tetragonal Cu6 Nb1 Ta1 Te8 [P-42m, No. 111], -0.8% biaxial strain in the (110) plane
functional: PBEsol
lattice strain Δd/d_0 of the (110) planes: 0.499 %